DFT results

Hg2SeS in P-4m2
functional: DFT-PBEsol
bulk elastic modulus: 55 GPa

hexagonal NiRh$_3$ in #187
functional: DFT-PBEsol
Debye temperature from elastic wave velocities: 425.1 K

MgZnO2 in P3m1, +1.5% biaxial strain in the (0001) plane
functional: PBEsol on HSE06 bands + spin-orbit coupling
300 K electron mobility averaged over x, y and z: 168.6 cm²/(V s)
electron mobility at 300 K averaged over directions in the strained plane: 196.4 cm²/(V s)
electron mobility perpendicular to the strained plane at 300 K: 112.9 cm²/(V s)

half-Heusler CoTiAs
functional: DFT (LDA)
remark: doubtful: the result may have an error that comes from the set-up or the analysis
conduction-band effective mass: 0.98 m_0

Al4Sb3As in R3m
functional: PET-MAD-S 1.6 (machine-learned potential)
remark: without LO-TO splitting
highest phonon wavenumber at q = 0 (without LO–TO splitting): 355 1/cm

tetragonal In$_2$BP$_2$As in #119
functional: PET-OMat-S (machine-learned potential)
elastic tensor component C$_{11}$: 106.0 GPa
elastic tensor component C$_{12}$: 45.68 GPa
elastic tensor component C$_{13}$: 58.00 GPa
elastic tensor component C$_{33}$: 125.5 GPa
elastic tensor component C$_{44}$: -4.50 GPa

AlB2-type MgB2 in P6/mmm, -0.5% uniaxial strain along [11-20]
functional: DFT-r2SCAN
λ$_e$-ph: 0.676
electron mean free path λ (300 K): 18.52 nm
measured: unstrained MgB2 (P6/mmm): electron–phonon coupling constant 0.9 (by McMillan's formula, from measured Tc and average phonon energy, mu* = 0.1 assumed)

Ru2Ir in P-3m1
functional: DFT-PBE
atomic volume: 14.0 Å³/atom